Computed values

amorphous InGaZnO4 (cooled at 270 K/ps), Ga atom (neighbours O at 1.82, 1.82, 1.84 and 1.91 Å; nearest metal Zn at 2.99 Å; 4.48 Å from the defect) at an O vacancy (charge +1; the missing O was bonded to 1 In and 3 Zn; nearest metals In at 1.8 Å, Zn at 2.2 Å, Zn at 2.4 Å, Zn at 2.5 Å and Ga at 3.5 Å)
functional: LAK on r²SCAN geometries
remark: a learned potential made the glass; it may ionize in a larger cell; this form is never the stable one in HSE06
atomic s spin population ρ$_{s}$ in the PAW sphere: 0.006 electrons
spin-up minus spin-down p occupancy of the atom's PAW sphere: 0.005 electrons
d component of the site-projected spin magnetisation (PAW sphere): 0.001 electrons